Computed values

- rutile stannic oxide, Pt substituting for Sn (PtSn), charge +1, spin 1/2, about D2h symmetry: DD-PBE0 on HSE06 geometries net spin on all the O atoms 0.56 electrons, net spin on all the Pt atoms 0.45 electrons, net spin on all the Sn atoms -0.01 electrons
- wurtzite zinc(II) oxide (space group P6_3mc, No. 186), Te substituting for O (TeO), charge +1, spin 1/2, about C1 symmetry: PBEsol on HSE06 geometries net spin on all the O atoms 0.43 electrons, net spin on all the Te atoms 0.40 electrons, net spin on all the Zn atoms 0.17 electrons
- baddeleyite (zirconium oxide), Y substituting for Zr complexed with an O vacancy defect (YZr–VO), charge 0, spin 1/2, on the O site with 3 Zr at a mean 2.09 Å, about C1 symmetry: PBEsol on HSE06 geometries net spin on all the O atoms 0.31 electrons, net spin on all the Y atoms 0.14 electrons, net spin on all the Zr atoms 0.55 electrons
- tetragonal strontium titanium oxide (space group I4/mcm, No. 140), Pd substituting for Ti (PdTi), charge -1, spin 1/2, about C1 symmetry: r2SCAN on HSE06 geometries (remark: some of the distortion may be the host's own) net spin on all the O atoms 0.29 electrons, net spin on all the Pd atoms 0.61 electrons, net spin on all the Sr atoms -0.01 electrons, net spin on all the Ti atoms 0.10 electrons